When rhombohedral ordered AlP0.5Sb0.5 in No. 166 is calculated with PET-OMAD-S (machine-learned potential), the E_f is -0.17 eV/atom.
We ran SevenNet-l3i5+D3(BJ) (machine-learned potential) on trigonal Al3B3As4Sb2 in No. 156 (-0.75% biaxial strain in the (0001) plane) (remark: without LO-TO splitting) and found that its highest-frequency Γ mode without LO–TO splitting is 713 cm^-1.